Computed values

[HSE06] RhW2 (Fd-3m): calculated Eg = 0.00 eV
[GLLB-SC] BaSrPCl (R3m): electron effective mass m* = 0.54 m_0
[r2SCAN] AlMnGe (Pnma): calculated min. direct gap = 0.894 eV
[r2SCAN] Ga2SiS (I-42d), -1% uniaxial strain along [100] (remark: without LO-TO splitting): maximum zone-center phonon frequency (no LO-TO splitting) = 414 cm^-1